DFT results

Within Boltzmann equation in PET-MAD, on a structure that the potential relaxed and DFT didn't, orthorhombic CuZnGa₂PS₃ in Pmn2₁ (temperature: 300) is found to have a mean lattice thermal conductivity at 300 K by the Boltzmann equation in a learned potential of 10.91 W/(m K), a lattice thermal conductivity in its best direction at 300 K by the Boltzmann equation in a learned potential of 11.45 W/(m K), a lattice thermal conductivity in its worst direction at 300 K by the Boltzmann equation in a learned potential of 10.28 W/(m K), a ratio of the best direction's lattice thermal conductivity to the worst's at 300 K by the Boltzmann equation in a learned potential of 1.11, a mean lattice thermal conductivity with one isotope of each element at 300 K by the Boltzmann equation in a learned potential of 11.01 W/(m K) and a mean width of the phonons, as a share of their frequency, at 300 K by the Boltzmann equation in a learned potential of 2.5 %.

Within Boltzmann equation in PET-MAD, on a structure that the potential relaxed and DFT didn't, monoclinic LaCuSe₂ in P2₁/c (temperature: 300) is found to have a mean lattice thermal conductivity at 300 K by the Boltzmann equation in a learned potential of 1.49 W/(m K), a lattice thermal conductivity in its best direction at 300 K by the Boltzmann equation in a learned potential of 1.82 W/(m K), a lattice thermal conductivity in its worst direction at 300 K by the Boltzmann equation in a learned potential of 1.13 W/(m K), a ratio of the best direction's lattice thermal conductivity to the worst's at 300 K by the Boltzmann equation in a learned potential of 1.61, a mean lattice thermal conductivity with one isotope of each element at 300 K by the Boltzmann equation in a learned potential of 1.49 W/(m K) and a mean width of the phonons, as a share of their frequency, at 300 K by the Boltzmann equation in a learned potential of 4.8 %.